## NbRuAs (Pnma, #62)
r2SCAN results
colour CIELAB (L*): 80
colour CIELAB (a*): -1
colour CIELAB (b*): 2
colour CIELAB (C*): 2

## Ag4ZnSn (P4/mmm, #123)
r2SCAN results
colour CIELAB (L*): 92
colour CIELAB (a*): 1
colour CIELAB (b*): 0.00
colour CIELAB (C*): 1